According to DFT-r2SCAN, FeCo2B3 (space group Pnma) has a bulk modulus of 292 GPa.

At the rev-vdW-DF2 level, PtSeCl (space group Pmmn) shows an energy of formation of -0.5 eV per atom.

According to DFT-r2SCAN, a hydrogen interstitial defect (H_i) in YScMg6 (space group P-43m) has a binding energy of one added H atom of 1.15 eV, a volume that one added H atom takes up of 2.2 Å³ and a change of the cell's net moment with one H atom added of 0.00 μB.

At the DFT-HSE06 level, ZrGe7O16 (space group C2) shows a volume of 17 Å³ per atom.

At the r²SCAN, with faces that a learned potential relaxed and DFT didn't level, SrPtO3 (space group Pbca) shows a formation energy of a 5 nm particle, from slabs that a learned potential relaxed and DFT didn't of -1.588 eV per atom.

At the HSEsol level, Cd9Zn2InPTe11 (space group P3m1) shows a volume of 32 Å³ per atom.

According to DFT-r2SCAN, the (010) surface of Ir2Cu3Ge2 (space group Ibam) has a work function of 4.5 eV.

At the SCAN level, Na3InN2 (space group Ia-3) shows a volume of 15 Å³ per atom.

At the DFT-r2SCAN level, NbVO5 (space group Pnma) shows a bulk modulus of 59 GPa.

According to r²SCAN+rVV10, LiTlAgInS4 (space group I-4) has a density of 4.90 g/cm³, an energy above competing phases of 19 meV/atom and a cohesive energy of 3.42 eV/atom.

At the r²SCANh level, RbLiO2 (space group C2/m) shows a theoretical band gap of 4.2 eV.

At the r²SCAN+rVV10 level, the (001) surface plane of Li4Hg29Mn2Se32 (space group Cmm2) shows a surface energy of 0.3 J/m².

At the DFT-HSE06 level, Th2CmO6 (space group Immm) shows a theoretical least direct gap of 1.59 eV.

According to r²SCAN+rVV10, MnHg8P14S (space group Cm) has a largest atomic moment of 3.97 μB, a magnetisation of 0.00 T, a size of the spin polarisation at Fermi level of 0.00 % and a lead of parallel spins over the best other order of -12 meV per magnetic atom.

At the DFT-r2SCAN level, Ti4Si2Te (space group Cmce) shows a shear modulus of 80 GPa and a Young's modulus of 197 GPa.

According to DFT-r2SCAN, LaNd2Ir6 (space group Imma) has a shear modulus of 78 GPa and a Young's modulus of 206 GPa.

At the DFT-HSE06 level, CaZnSiO4 (space group Pnma) shows a theoretical band gap of 5.1 eV.

According to DFT-r2SCAN, CsAlSi3As4 (space group P2) has a volume of 29 Å³ per atom.

According to r²SCAN0, PbMoO4 (space group I41/amd) has a net moment of 0.0 μB per atom.

According to DFT-HSE06, (H3O)Ti2O3(HF)F3·2H2O (space group P-1) has a theoretical band gap of 3.8 eV.

At the LDA against the same mixture level, NbPS (space group Immm) (compare: mixture) shows an energy in LDA above the mixture of its competing phases of 32 meV per atom.

At the r²SCAN+rVV10 level, the (10-1) surface plane of YZr4O9 (space group P1) shows a surface energy of 1.1 J/m².

At the DD-r²SCANH with spin-orbit coupling level, Ba2TaAs3 (space group Pnma) shows an excess of the least direct gap over the band gap by DD-r2SCANH of 0.25 eV.

At the DFT-HSE06 level, Be3AlPON4 (space group P21) shows a theoretical band gap of 7.1 eV.